3C-silicon carbide, scandium atom occupying a silicon lattice site, net magnetization 0 μB (q = +1), 1 μB (q = 0) | HSE (remark: the spin is unsure; may be a broken-symmetry spin state; from an extrapolated curve; such values missed their lab check) | Franck–Condon relaxation energy in charge state +1 after a vertical transition from charge state 0: 0.40 eV | mean number of phonons emitted (Huang–Rhys factor) on relaxing in charge state +1 from the charge 0 geometry: 7.8
monoclinic hafnium oxide, interstitial hydrogen complexed with the oxygen self-interstitial, total spin moment of 1 μB in the -2 charge state and 0 μB in the -3 charge state, with a metastable structure in the -2 charge state | DD-r2SCAN (remark: one charge is never the lowest (negative U); the pair isn't bound at some charges; such values missed their lab check) | Franck–Condon relaxation energy in charge state -2 after a vertical transition from charge state -3: 1.64 eV | mean number of phonons emitted (Huang–Rhys factor) on relaxing in charge state -2 from the charge -3 geometry: 40 | effective mode energy in charge state -2, one-dimensional -2/-3 configuration coordinate: 37 meV | Franck–Condon relaxation energy in charge state -3 after a vertical transition from charge state -2: 2.11 eV | mean number of phonons emitted (Huang–Rhys factor) on relaxing in charge state -3 from the charge -2 geometry: 48 | effective mode energy in charge state -3, one-dimensional -2/-3 configuration coordinate: 41 meV
monoclinic ZrO2 in P21/c, Au on Zr's site, net spin 0 μB at charge +1 and 1 μB at charge 0 | HSE (remark: one charge is never the lowest (negative U); such values missed their lab check) | Franck–Condon relaxation energy in charge state 0 after a vertical transition from charge state +1: 2.63 eV
corundum (alumina), sodium atom occupying an aluminum lattice site, total spin moment of 2 μB in the +2 charge state and 3 μB in the +1 charge state, with a metastable structure in the +1 charge state | r²SCAN (remark: the spin is unsure; a lower electronic state was found; one charge would lose its carrier to a band; such values missed their lab check) | Franck–Condon relaxation energy in charge state +1 after a vertical transition from charge state +2: 4.44 eV
monoclinic IGZO (InGaZnO₄) in P2/m, tungsten atom occupying an indium lattice site complexed with a zinc vacancy defect, ordered cation arrangement, at the In site with 6 O nearest neighbours, mean distance 2.19 Å, net magnetization 1 μB in charge state +2 and 0 μB in charge state +1 | HISS (remark: such values missed their lab check) | Franck–Condon relaxation energy in charge state +2 after a vertical transition from charge state +1: 1.43 eV | mean number of phonons emitted (Huang–Rhys factor) on relaxing in charge state +2 from the charge +1 geometry: 54 | effective mode energy in charge state +2, one-dimensional +2/+1 configuration coordinate: 23 meV | Franck–Condon relaxation energy in charge state +1 after a vertical transition from charge state +2: 1.64 eV | mean number of phonons emitted (Huang–Rhys factor) on relaxing in charge state +1 from the charge +2 geometry: 47 | effective mode energy in charge state +1, one-dimensional +2/+1 configuration coordinate: 32 meV
diamond cubic Si in Fd-3m, Bi on Si's site next to Pt on Si's site, net spin 1 μB at charge 0 and 0 μB at charge -1, in a metastable form at charge -1 | DD-r2SCAN (remark: the spin is unsure; such values missed their lab check) | Franck–Condon relaxation energy in charge state 0 after a vertical transition from charge state -1: 0.07 eV | mean number of phonons emitted (Huang–Rhys factor) on relaxing in charge state 0 from the charge -1 geometry: 4.0 | effective mode energy in charge state 0, one-dimensional 0/-1 configuration coordinate: 18 meV | Franck–Condon relaxation energy in charge state -1 after a vertical transition from charge state 0: 0.07 eV | mean number of phonons emitted (Huang–Rhys factor) on relaxing in charge state -1 from the charge 0 geometry: 4.0 | effective mode energy in charge state -1, one-dimensional 0/-1 configuration coordinate: 18 meV
cubic boron arsenide, iron atom occupying a boron lattice site, net magnetization 5 μB (q = 0), 4 μB (q = -1) | DD-r2SCAN (remark: the spin is unsure; such values missed their lab check) | Franck–Condon relaxation energy in charge state 0 after a vertical transition from charge state -1: 0.05 eV | mean number of phonons emitted (Huang–Rhys factor) on relaxing in charge state 0 from the charge -1 geometry: 1.4 | effective mode energy in charge state 0, one-dimensional 0/-1 configuration coordinate: 34 meV | Franck–Condon relaxation energy in charge state -1 after a vertical transition from charge state 0: 0.05 eV | mean number of phonons emitted (Huang–Rhys factor) on relaxing in charge state -1 from the charge 0 geometry: 1.3 | effective mode energy in charge state -1, one-dimensional 0/-1 configuration coordinate: 34 meV
w-aluminum nitride, yttrium atom occupying an aluminum lattice site, net magnetization 1 μB (q = +1), 0 μB (q = 0) | HISS (remark: such values missed their lab check) | Franck–Condon relaxation energy in charge state +1 after a vertical transition from charge state 0: 0.86 eV | mean number of phonons emitted (Huang–Rhys factor) on relaxing in charge state +1 from the charge 0 geometry: 17 | effective mode energy in charge state +1, one-dimensional +1/0 configuration coordinate: 43 meV | Franck–Condon relaxation energy in charge state 0 after a vertical transition from charge state +1: 0.93 eV | mean number of phonons emitted (Huang–Rhys factor) on relaxing in charge state 0 from the charge +1 geometry: 18 | effective mode energy in charge state 0, one-dimensional +1/0 configuration coordinate: 46 meV
low quartz (silica), fluorine atom occupying an oxygen lattice site complexed with an oxygen vacancy defect, total spin moment of 1 μB in the +2 charge state and 0 μB in the +1 charge state, with a metastable structure in the +1 charge state | DD-r2SCAN (remark: one charge is never the lowest (negative U); the pair isn't bound at some charges; such values missed their lab check) | Franck–Condon relaxation energy in charge state +2 after a vertical transition from charge state +1: 1.78 eV | mean number of phonons emitted (Huang–Rhys factor) on relaxing in charge state +2 from the charge +1 geometry: 39 | effective mode energy in charge state +2, one-dimensional +2/+1 configuration coordinate: 40 meV | Franck–Condon relaxation energy in charge state +1 after a vertical transition from charge state +2: 2.00 eV | mean number of phonons emitted (Huang–Rhys factor) on relaxing in charge state +1 from the charge +2 geometry: 56 | effective mode energy in charge state +1, one-dimensional +2/+1 configuration coordinate: 31 meV
beta-silicon nitride, carbon atom occupying a silicon lattice site complexed with a carbon atom occupying a silicon lattice site, total spin moment of 1 μB in the +1 charge state and 0 μB in the 0 charge state, with a metastable structure in the +1 charge state | HISS (remark: the pair isn't bound at some charges; such values missed their lab check) | Franck–Condon relaxation energy in charge state +1 after a vertical transition from charge state 0: 0.96 eV | mean number of phonons emitted (Huang–Rhys factor) on relaxing in charge state +1 from the charge 0 geometry: 13 | effective mode energy in charge state +1, one-dimensional +1/0 configuration coordinate: 68 meV | Franck–Condon relaxation energy in charge state 0 after a vertical transition from charge state +1: 1.01 eV | mean number of phonons emitted (Huang–Rhys factor) on relaxing in charge state 0 from the charge +1 geometry: 13 | effective mode energy in charge state 0, one-dimensional +1/0 configuration coordinate: 72 meV
beta-Ga2O3 in C2/m, vacancy of Ga next to interstitial H, on the Ga site with 4 O neighbours at a mean 1.84 Å, net spin 1 μB at charge +1 and 2 μB at charge 0, in a metastable form at charge +1 | DD-r2SCAN (remark: may be a broken-symmetry spin state; one charge is never the lowest (negative U); the spin is unsure; such values missed their lab check) | Franck–Condon relaxation energy in charge state +1 after a vertical transition from charge state 0: 1.36 eV | mean number of phonons emitted (Huang–Rhys factor) on relaxing in charge state +1 from the charge 0 geometry: 32 | effective mode energy in charge state +1, one-dimensional +1/0 configuration coordinate: 37 meV | Franck–Condon relaxation energy in charge state 0 after a vertical transition from charge state +1: 1.44 eV | mean number of phonons emitted (Huang–Rhys factor) on relaxing in charge state 0 from the charge +1 geometry: 32 | effective mode energy in charge state 0, one-dimensional +1/0 configuration coordinate: 41 meV
zinc blende gallium arsenide in F-43m, tantalum atom occupying a gallium lattice site, net magnetization 0 μB (q = +2), 1 μB (q = +1) | r²SCAN (remark: such values missed their lab check) | Franck–Condon relaxation energy in charge state +2 after a vertical transition from charge state +1: 0.10 eV | mean number of phonons emitted (Huang–Rhys factor) on relaxing in charge state +2 from the charge +1 geometry: 4.7 | effective mode energy in charge state +2, one-dimensional +2/+1 configuration coordinate: 20 meV | Franck–Condon relaxation energy in charge state +1 after a vertical transition from charge state +2: 0.10 eV | mean number of phonons emitted (Huang–Rhys factor) on relaxing in charge state +1 from the charge +2 geometry: 4.6 | effective mode energy in charge state +1, one-dimensional +2/+1 configuration coordinate: 20 meV
HfZrO4 in Pc, F on O's site next to interstitial H, on the O site with 1 Hf + 2 Zr neighbours at a mean 2.11 Å, net spin 1 μB at charge -1 and 0 μB at charge -2 | r²SCAN (remark: one charge is never the lowest (negative U); from an extrapolated curve; such values missed their lab check) | Franck–Condon relaxation energy in charge state -2 after a vertical transition from charge state -1: 1.97 eV
2H-tungsten diselenide, tungsten vacancy defect, net magnetization 3 μB (q = -1), 2 μB (q = -2) | HISS (remark: the spin is unsure; a lower electronic state was found; an unsure charge correction; such values missed their lab check) | Franck–Condon relaxation energy in charge state -1 after a vertical transition from charge state -2: 0.15 eV | mean number of phonons emitted (Huang–Rhys factor) on relaxing in charge state -1 from the charge -2 geometry: 12 | effective mode energy in charge state -1, one-dimensional -1/-2 configuration coordinate: 13 meV | Franck–Condon relaxation energy in charge state -2 after a vertical transition from charge state -1: 0.19 eV | mean number of phonons emitted (Huang–Rhys factor) on relaxing in charge state -2 from the charge -1 geometry: 14 | effective mode energy in charge state -2, one-dimensional -1/-2 configuration coordinate: 14 meV
zinc-blende GaP in F-43m, Hg on Ga's site, net spin 1 μB at charge 0 and 0 μB at charge -1 | DD-r2SCAN (remark: depends on the cell's size; such values missed their lab check) | Franck–Condon relaxation energy in charge state 0 after a vertical transition from charge state -1: 0.05 eV | mean number of phonons emitted (Huang–Rhys factor) on relaxing in charge state 0 from the charge -1 geometry: 2.5 | effective mode energy in charge state 0, one-dimensional 0/-1 configuration coordinate: 15 meV | Franck–Condon relaxation energy in charge state -1 after a vertical transition from charge state 0: 0.07 eV | mean number of phonons emitted (Huang–Rhys factor) on relaxing in charge state -1 from the charge 0 geometry: 2.9 | effective mode energy in charge state -1, one-dimensional 0/-1 configuration coordinate: 18 meV
hexagonal lanthanum oxide in P-3m1, silicon atom occupying a lanthanum lattice site, total spin moment of 1 μB in the 0 charge state and 0 μB in the -1 charge state, with a metastable structure in the -1 charge state | r²SCAN (remark: one charge is never the lowest (negative U); depends on the cell's size; from an extrapolated curve; such values missed their lab check) | Franck–Condon relaxation energy in charge state -1 after a vertical transition from charge state 0: 0.58 eV | mean number of phonons emitted (Huang–Rhys factor) on relaxing in charge state -1 from the charge 0 geometry: 18
rutile germanium dioxide, scandium atom occupying a germanium lattice site, net magnetization 1 μB (q = 0), 0 μB (q = -1) | HSE (remark: from an extrapolated curve; such values missed their lab check) | Franck–Condon relaxation energy in charge state 0 after a vertical transition from charge state -1: 0.89 eV | mean number of phonons emitted (Huang–Rhys factor) on relaxing in charge state 0 from the charge -1 geometry: 19
cubic indium phosphide in F-43m, barium atom occupying an indium lattice site | r2SCAN+rVV10 with HSE06 band edges (remark: unreliable, as a larger cell changes the relaxation energy greatly; this method missed its lab check on levels) | reorganisation energy λ for hole capture by a centre of charge -1: 0.35 eV
diamond-cubic Ge in Fd-3m, In on Ge's site next to a vacancy of Ge, net spin 1 μB at charge -2 and 0 μB at charge -3 | HSE (remark: it has rearranged away from the named sites; depends on the cell's size; such values missed their lab check) | Franck–Condon relaxation energy in charge state -2 after a vertical transition from charge state -3: 0.02 eV | mean number of phonons emitted (Huang–Rhys factor) on relaxing in charge state -2 from the charge -3 geometry: 1.3 | effective mode energy in charge state -2, one-dimensional -2/-3 configuration coordinate: 17 meV | Franck–Condon relaxation energy in charge state -3 after a vertical transition from charge state -2: 0.02 eV | mean number of phonons emitted (Huang–Rhys factor) on relaxing in charge state -3 from the charge -2 geometry: 1.3 | effective mode energy in charge state -3, one-dimensional -2/-3 configuration coordinate: 18 meV
cubic aluminum antimonide, interstitial carbon | HSE (remark: a lower state may be missing; a charge may not be stable; unreliable, as a larger cell changes the relaxation energy greatly; this method missed its lab check on levels) | reorganisation energy λ for hole capture by a centre of charge -1: 0.40 eV
wurtzite GaN in P63mc, As on N's site next to a vacancy of N, net spin 0 μB at charge +1 and 1 μB at charge 0, in a metastable form at charge +1 | HISS (remark: such values missed their lab check) | Franck–Condon relaxation energy in charge state +1 after a vertical transition from charge state 0: 0.86 eV | mean number of phonons emitted (Huang–Rhys factor) on relaxing in charge state +1 from the charge 0 geometry: 31 | effective mode energy in charge state +1, one-dimensional +1/0 configuration coordinate: 24 meV | Franck–Condon relaxation energy in charge state 0 after a vertical transition from charge state +1: 0.83 eV | mean number of phonons emitted (Huang–Rhys factor) on relaxing in charge state 0 from the charge +1 geometry: 29 | effective mode energy in charge state 0, one-dimensional +1/0 configuration coordinate: 25 meV
BN in F-43m, Fe on B's site, net spin 5 μB at charge 0 and 4 μB at charge -1 | DD-r2SCAN (remark: such values missed their lab check) | Franck–Condon relaxation energy in charge state 0 after a vertical transition from charge state -1: 0.41 eV | mean number of phonons emitted (Huang–Rhys factor) on relaxing in charge state 0 from the charge -1 geometry: 3.0 | effective mode energy in charge state 0, one-dimensional 0/-1 configuration coordinate: 126 meV | Franck–Condon relaxation energy in charge state -1 after a vertical transition from charge state 0: 0.42 eV | mean number of phonons emitted (Huang–Rhys factor) on relaxing in charge state -1 from the charge 0 geometry: 3.0 | effective mode energy in charge state -1, one-dimensional 0/-1 configuration coordinate: 128 meV
rutile tin dioxide in P4₂/mnm, rhodium atom occupying a tin lattice site, net magnetization 1 μB (q = 0), 0 μB (q = -1) | DD-r2SCAN (remark: such values missed their lab check) | Franck–Condon relaxation energy in charge state 0 after a vertical transition from charge state -1: 0.72 eV | mean number of phonons emitted (Huang–Rhys factor) on relaxing in charge state 0 from the charge -1 geometry: 11 | effective mode energy in charge state 0, one-dimensional 0/-1 configuration coordinate: 61 meV | Franck–Condon relaxation energy in charge state -1 after a vertical transition from charge state 0: 0.73 eV | mean number of phonons emitted (Huang–Rhys factor) on relaxing in charge state -1 from the charge 0 geometry: 11 | effective mode energy in charge state -1, one-dimensional 0/-1 configuration coordinate: 62 meV